Calculated properties

RPBE//r²SCAN+rVV10 gives the reaction O-AsCl2* + H2O → O-AsCl(OH)* + HCl (co-reactant's ligand exchange; following O-H* + AsCl3 → O-AsCl2* + HCl; the grafted As is bonded to one O of the surface) on α-cristobalite SiO2(101) with 4.9 single silanols per nm² (1.63 nm² cell) (remark: not checked against measurements) an adsorption energy before reaction (negative if bound) of -0.41 eV, a reaction energy (from the separated reactants to the separated products) of 0.29 eV, a reaction energy (from the separated reactants to the separated products, at the best site found) of 0.11 eV, a reaction energy (from the separated reactants to the adsorbed products, before desorption) of 0.15 eV and a desorption energy of the gaseous product of 0.15 eV.